Calculated properties

Crystal, Space group, System, Functional, Remark, Mean separation of the defect's phosphorus atom from 3 neighbouring oxygen atoms [angstrom]
α-quartz SiO₂, "P3₂21, No. 154", "phosphorus dopant on a silicon site complexed with a sulfur dopant on an oxygen site, C1-symmetric defect with net charge -1", RPBE at r2SCAN's lattice, further local modes may be missing, 1.693